compound  space group  system  theory  remark  result
MgO  Fm-3m  Sc on Mg's site next to Ti on Mg's site, in its lowest form at each charge  DD-r²SCAN  not checked against measurements  V<sub>rel</sub> (q = 0) 9.1 Å^3
monoclinic HfO<sub>2</sub>  -  Sc<sub>Hf</sub>–V<sub>O</sub>, in its lowest form at each charge  HSE06  not checked against measurements  relaxation volume in charge state +1 with the Fermi level at the valence band maximum -0.9 Å^3; defect relaxation volume in charge state +1 at E<sub>F</sub> = E<sub>CBM</sub> -0.8 Å^3; biaxial strain coefficient of the formation energy ((001) plane, tensile strain positive) in charge state +1, Fermi energy at the valence-band maximum 28 meV/%; strain coefficient of the formation energy for uniaxial stress along [100], tension positive, charge state q = +1, E<sub>F</sub> = VBM 19 meV/%
cubic Y<sub>2</sub>O<sub>3</sub>  Ia-3  N<sub>O</sub>–V<sub>O</sub>, in the lowest form on its migration path  r²SCAN  a rival form or path lies close; not checked against measurements  relaxation volume in charge state -1 with the Fermi level at the valence band maximum 5.4 Å^3; defect relaxation volume in charge state -1 at E<sub>F</sub> = E<sub>CBM</sub> 1.0 Å^3
HfZrO<sub>4</sub>  Pc  Al<sub>Hf</sub>–Ta<sub>Hf</sub>, an ordered alloy, in its lowest form at each charge  DD-r²SCAN  not checked against measurements  V<sub>rel</sub> (q = 0) -6.4 Å^3; formation energy sensitivity to equibiaxial tensile strain in the (001) plane for the defect with charge 0, ∂E<sub>form</sub>/∂ε 104 meV/%; ∂E<sub>form</sub>/∂ε for [100] uniaxial loading with free lateral relaxation, tensile strain positive, charge 0 -12 meV/%
3C-SiC  F-43m  C on Si's site next to C on Si's site, in its lowest form at each charge  r²SCAN  the pair may not be bound; not checked against measurements  V<sub>rel</sub> (q = 0) -19.1 Å^3; minimum dE_f/dε over defect orientations for biaxial tensile strain in the (001) plane, charge state 0 358 meV/%; largest (most positive or least negative) strain derivative of the formation energy among defect orientations, (001) biaxial tension, q = 0 382 meV/%; strain derivative of the defect formation energy for uniaxial stress along [110] (tensile strain positive), charge state 0, minimum over defect orientations 190 meV/%; rate of change of the formation energy with uniaxial-stress tensile strain along [110], q = 0, highest value over orientations 204 meV/%
B4 ZnO  -  In<sub>Zn</sub>–V<sub>Zn</sub>, in its lowest form at each charge  HSEsol  not checked against measurements  V<sub>rel</sub> (q = 0) 6.2 Å^3; formation energy sensitivity to equibiaxial tensile strain in the (001) plane for the defect with charge 0, ∂E<sub>form</sub>/∂ε -138 meV/%; strain derivative of the defect formation energy for uniaxial stress along [100] (tensile strain positive), charge state 0, minimum over defect orientations -42 meV/%; rate of change of the formation energy with uniaxial-stress tensile strain along [100], q = 0, highest value over orientations -33 meV/%
c-Si  -  Au<sub>Si</sub>–Ga<sub>Si</sub>, in its lowest form at each charge  HSE06  -  relaxation volume in charge state +1 with the Fermi level at the valence band maximum 7.1 Å^3; defect relaxation volume in charge state +1 at E<sub>F</sub> = E<sub>CBM</sub> 4.3 Å^3; min. slope of formation energy vs. (001) biaxial tensile strain across orientational variants of the defect, q = +1, E<sub>F</sub> = VBM -74 meV/%; upper bound over defect orientations of the formation energy change per unit tensile biaxial strain in the (001) plane, charge +1, Fermi level at VBM -17 meV/%; minimum ∂E<sub>form</sub>/∂ε over orientations, uniaxial tension along [110] with lateral relaxation, charge state +1, Fermi level at E<sub>v</sub> -70 meV/%; upper limit over orientations of the formation energy vs. tensile strain slope, uniaxial stress along [110], charge +1, Fermi energy at the valence band edge 5 meV/%
zinc blende GaP  -  point defect Pd<sub>Ga</sub>, in its lowest form at each charge  HSE06  not checked against measurements  relaxation volume in charge state -2 with the Fermi level at the valence band maximum -0.5 Å^3; defect relaxation volume in charge state -2 at E<sub>F</sub> = E<sub>CBM</sub> 5.9 Å^3; biaxial strain coefficient of the formation energy ((001) plane, tensile strain positive) in charge state -2, Fermi energy at the valence-band maximum 3 meV/%; minimum ∂E<sub>form</sub>/∂ε over orientations, uniaxial tension along [110] with lateral relaxation, charge state -2, Fermi level at E<sub>v</sub> -23 meV/%; upper limit over orientations of the formation energy vs. tensile strain slope, uniaxial stress along [110], charge -2, Fermi energy at the valence band edge 26 meV/%
θ-Al2O3  C2/m  interstitial Br, in the lowest form on its migration path  r²SCAN  not checked against measurements  relaxation volume in charge state +1 with the Fermi level at the valence band maximum 19.4 Å^3; defect relaxation volume in charge state +1 at E<sub>F</sub> = E<sub>CBM</sub> 26.5 Å^3
low quartz (SiO<sub>2</sub>)  -  Ge<sub>Si</sub>–O<sub>i</sub>, in its lowest form at each charge  DD-r²SCAN  not checked against measurements  V<sub>rel</sub> (q = 0) 18.0 Å^3; formation energy sensitivity to equibiaxial tensile strain in the (001) plane for the defect with charge 0, ∂E<sub>form</sub>/∂ε -44 meV/%; strain derivative of the defect formation energy for uniaxial stress along [100] (tensile strain positive), charge state 0, minimum over defect orientations -23 meV/%; rate of change of the formation energy with uniaxial-stress tensile strain along [100], q = 0, highest value over orientations -15 meV/%
rutile SnO<sub>2</sub>  -  Zn<sub>Sn</sub>–V<sub>O</sub>, in its lowest form at each charge  DD-r²SCAN  not checked against measurements  V<sub>rel</sub> (q = 0) 0.7 Å^3; formation energy sensitivity to equibiaxial tensile strain in the (001) plane for the defect with charge 0, ∂E<sub>form</sub>/∂ε -15 meV/%; ∂E<sub>form</sub>/∂ε for [100] uniaxial loading with free lateral relaxation, tensile strain positive, charge 0 -3 meV/%
hexagonal GaN  -  B<sub>Ga</sub>–Sc<sub>Ga</sub>, in its lowest form at each charge  HSE06  not checked against measurements  V<sub>rel</sub> (q = 0) -7.9 Å^3; formation energy sensitivity to equibiaxial tensile strain in the (001) plane for the defect with charge 0, ∂E<sub>form</sub>/∂ε 128 meV/%; strain derivative of the defect formation energy for uniaxial stress along [100] (tensile strain positive), charge state 0, minimum over defect orientations 39 meV/%; rate of change of the formation energy with uniaxial-stress tensile strain along [100], q = 0, highest value over orientations 53 meV/%
MoN  Pnma  interstitial He, most stable site, He next to 4 N and 3 Mo  r²SCAN  rough, from a coarse k-mesh  Ω<sub>rel</sub> 6.0 Å^3
cubic ZrN  Fm-3m  boron trapped by the zirconium vacancy, B next to 3 N  r²SCAN  rough, from a coarse k-mesh  Ω<sub>rel</sub> -3.3 Å^3
tetragonal ZrSiO<sub>4</sub>  I4<sub>1</sub>/amd  N<sub>O</sub>–P<sub>Si</sub>, in its lowest form at each charge  HSE06  not checked against measurements  V<sub>rel</sub> (q = 0) -0.4 Å^3; formation energy sensitivity to equibiaxial tensile strain in the (001) plane for the defect with charge 0, ∂E<sub>form</sub>/∂ε -25 meV/%; strain derivative of the defect formation energy for uniaxial stress along [100] (tensile strain positive), charge state 0, minimum over defect orientations -17 meV/%; rate of change of the formation energy with uniaxial-stress tensile strain along [100], q = 0, highest value over orientations -7 meV/%
zinc blende InP  F-43m  C<sub>P</sub>–P<sub>In</sub>, in its lowest form at each charge  DD-r²SCAN  -  relaxation volume in charge state -1 with the Fermi level at the valence band maximum -26.5 Å^3; defect relaxation volume in charge state -1 at E<sub>F</sub> = E<sub>CBM</sub> -40.6 Å^3; biaxial strain coefficient of the formation energy ((001) plane, tensile strain positive) in charge state -1, Fermi energy at the valence-band maximum 107 meV/%; minimum ∂E<sub>form</sub>/∂ε over orientations, uniaxial tension along [110] with lateral relaxation, charge state -1, Fermi level at E<sub>v</sub> 51 meV/%; upper limit over orientations of the formation energy vs. tensile strain slope, uniaxial stress along [110], charge -1, Fermi energy at the valence band edge 55 meV/%
trigonal Nb<sub>2</sub>N  P-31m  point defect Cl<sub>i</sub>, another low site, Cl next to 6 Nb and 1 N, host N displaced off the lattice sites, 2.07 Å from the nearest ideal Nb site  r²SCAN  rough, from a coarse k-mesh  Ω<sub>rel</sub> 13.9 Å^3
tetragonal Ta<sub>4</sub>N<sub>5</sub>  I4/m  point defect F<sub>i</sub>, most stable site, F next to 6 N and 3 Ta  r²SCAN  rough, from a coarse k-mesh  Ω<sub>rel</sub> 6.1 Å^3
HfSiO4  I41/amd  N on O's site next to N on O's site, in its lowest form at each charge  r²SCAN  not checked against measurements  V<sub>rel</sub> (q = 0) 1.7 Å^3; formation energy sensitivity to equibiaxial tensile strain in the (001) plane for the defect with charge 0, ∂E<sub>form</sub>/∂ε 34 meV/%; strain derivative of the defect formation energy for uniaxial stress along [100] (tensile strain positive), charge state 0, minimum over defect orientations -11 meV/%; rate of change of the formation energy with uniaxial-stress tensile strain along [100], q = 0, highest value over orientations 44 meV/%
monoclinic ZrO<sub>2</sub>  -  Ga<sub>Zr</sub>–Nb<sub>Zr</sub>, in its lowest form at each charge  HSE06  not checked against measurements  relaxation volume in charge state -1 with the Fermi level at the valence band maximum -4.4 Å^3; defect relaxation volume in charge state -1 at E<sub>F</sub> = E<sub>CBM</sub> -3.8 Å^3
TiC  Fm-3m  P migration by the interstitial mechanism, at rest P takes a site of C and pushes that atom out, at the highest saddle for diffusion in three dimensions, P next to 2 C and 1 Ti, host Ti displaced off the lattice sites  r²SCAN  rough, from a coarse k-mesh  Ω<sub>rel</sub> 18.4 Å^3
cubic RuTi  Pm-3m  O diffusing interstitially, at the highest saddle for diffusion in three dimensions, O next to 2 Ti and 3 Ru  r²SCAN  rough, from a coarse k-mesh  Ω<sub>rel</sub> 11.1 Å^3
β-Si3N4  P63/m  Al on Si's site next to C on Si's site, in its lowest form at each charge  HSE06  the pair may not be bound; not checked against measurements  relaxation volume in charge state -2 with the Fermi level at the valence band maximum 1.3 Å^3; defect relaxation volume in charge state -2 at E<sub>F</sub> = E<sub>CBM</sub> -3.2 Å^3
tetragonal Ru<sub>2</sub>Al<sub>3</sub>  I4/mmm  sulfur trapped by the aluminum vacancy, the lowest of the inequivalent Al sites, S next to 4 Ru and 5 Al  r²SCAN  rough, from a coarse k-mesh  Ω<sub>rel</sub> -0.2 Å^3